Task: estimate the DFT (r2SCAN) result for Zr₄Fe₄Si₇ (I4/mmm).
Answer: mean Bader charge (Zr) 1.40 e, mean Bader charge (Fe) -0.27 e and mean Bader charge (Si) -0.64 e

Task: estimate the DFT (r2SCAN) result for Hf₅Fe₄Zn (P4/mmm).
Answer: mean Bader charge (Hf) 1.26 e, mean Bader charge (Fe) -1.31 e and mean Bader charge (Zn) -1.06 e

Task: estimate the DFT (r2SCAN) result for Sr₂PtSi₂ (C2/m).
Answer: mean Bader charge (Sr) 1.33 e, mean Bader charge (Pt) -1.81 e and mean Bader charge (Si) -0.43 e

Q: What does r2SCAN+rVV10 give for Cs₂TaAt₆ (I4/mmm)?
A: The mean Bader charge (Cs) is 0.82 e, the mean Bader charge (Ta) is 1.54 e and the mean Bader charge (At) is -0.53 e.

Q: What does DFT (r2SCAN) give for ZnAl₃ (Cmmm)?
A: The mean Bader charge (Zn) is -0.55 e and the mean Bader charge (Al) is 0.18 e.

Q: What does DFT (r2SCAN) give for SrPdN (P4₂/mmc)?
A: The mean Bader charge (Sr) is 1.46 e, the mean Bader charge (Pd) is -0.13 e and the mean Bader charge (N) is -1.33 e.

Q: What does DFT (r2SCAN) give for Zr₃CoGe₂ (Pnma)?
A: The mean Bader charge (Zr) is 1.40 e, the mean Bader charge (Co) is -1.08 e and the mean Bader charge (Ge) is -1.56 e.

Task: estimate the r2SCAN+rVV10 result for Ca4ScSe5 (I4/mmm).
Answer: mean Bader charge (Ca) 1.47 e, mean Bader charge (Sc) 1.65 e and mean Bader charge (Se) -1.51 e

Task: estimate the DFT (r2SCAN) result for Ba₂Pt₄ZnAs₃ (P4̄m2).
Answer: mean Bader charge (Ba) 1.31 e, mean Bader charge (Pt) -0.71 e, mean Bader charge (Zn) 0.45 e and mean Bader charge (As) -0.07 e

Task: estimate the r2SCAN+rVV10 result for ytterbium(II) bromide (YbBr₂) (Pbca).
Answer: mean Bader charge (Yb) 1.56 e and mean Bader charge (Br) -0.78 e

Task: estimate the DFT (r2SCAN) result for LaCe₃Pr₂N₆ (C2/m).
Answer: mean Bader charge (La) 1.69 e, mean Bader charge (Ce) 1.85 e, mean Bader charge (Pr) 1.73 e and mean Bader charge (N) -1.78 e

Task: estimate the DFT (r2SCAN) result for Ca₂PtGeSi₂ (Fmmm).
Answer: mean Bader charge (Ca) 1.44 e, mean Bader charge (Pt) -1.80 e, mean Bader charge (Ge) -0.72 e and mean Bader charge (Si) -0.18 e

Task: estimate the DFT (r2SCAN) result for NiIr4 (R-3m).
Answer: mean Bader charge (Ni) 0.29 e and mean Bader charge (Ir) -0.07 e

Task: estimate the DFT (r2SCAN) result for cesium metagermanate (Cs₂GeO₃) (P2₁/c).
Answer: mean Bader charge (Cs) 0.85 e, mean Bader charge (Ge) 2.38 e and mean Bader charge (O) -1.36 e

Q: What does r2SCAN+rVV10 give for C₁₈H₁₂Cl₃OP (P1̄)?
A: The mean Bader charge (C) is -0.11 e, the mean Bader charge (H) is 0.09 e, the mean Bader charge (P) is 3.21 e, the mean Bader charge (O) is -1.52 e and the mean Bader charge (Cl) is -0.24 e.

Task: estimate the DFT (r2SCAN) result for Nb₂W₆Mo₃ (C2/m).
Answer: mean Bader charge (Nb) 0.55 e, mean Bader charge (W) -0.18 e and mean Bader charge (Mo) -0.01 e

Q: What does r2SCAN+rVV10 give for HfSnCl₆ (P3̄1c)?
A: The mean Bader charge (Hf) is 2.48 e, the mean Bader charge (Sn) is 1.38 e and the mean Bader charge (Cl) is -0.64 e.

Q: What does r2SCAN+rVV10 give for potassium pyruvate (C₃H₃KO₃) (P2₁/c)?
A: The mean Bader charge (K) is 0.88 e, the mean Bader charge (H) is 0.07 e, the mean Bader charge (C) is 0.90 e and the mean Bader charge (O) is -1.26 e.

Task: estimate the DFT (r2SCAN) result for CaCu₂O₄ (Pbcm).
Answer: mean Bader charge (Ca) 1.62 e, mean Bader charge (Cu) 1.28 e and mean Bader charge (O) -1.05 e

Q: What does r2SCAN+rVV10 give for Ca2PI (R-3m)?
A: The mean Bader charge (Ca) is 1.45 e, the mean Bader charge (P) is -2.05 e and the mean Bader charge (I) is -0.85 e.

Q: What does r2SCAN+U+rVV10 give for CsK2MnCl8 (P2/m)?
A: The mean Bader charge (Cs) is 0.89 e, the mean Bader charge (K) is 0.86 e, the mean Bader charge (Mn) is 1.67 e and the mean Bader charge (Cl) is -0.53 e.

Q: What does DFT (r2SCAN) give for CaMg₃Cu₂ (P6/mmm)?
A: The mean Bader charge (Ca) is 1.36 e, the mean Bader charge (Mg) is 1.21 e and the mean Bader charge (Cu) is -2.50 e.

Q: What does r2SCAN+rVV10 give for Cs₄Au₆S₅ (P31m)?
A: The mean Bader charge (Cs) is 0.82 e, the mean Bader charge (Au) is -0.02 e and the mean Bader charge (S) is -0.63 e.

Q: What does r2SCAN+rVV10 give for CsKMoSe₄ (P2₁/m)?
A: The mean Bader charge (Cs) is 0.81 e, the mean Bader charge (K) is 0.83 e, the mean Bader charge (Mo) is 1.31 e and the mean Bader charge (Se) is -0.74 e.